Calculated properties

## ScAu2In (space group P4/mmm)
r2SCAN results
average net Bader charge per Sc atom: 1.67 e
average net Bader charge per Au atom: -1.07 e
average net Bader charge per In atom: 0.47 e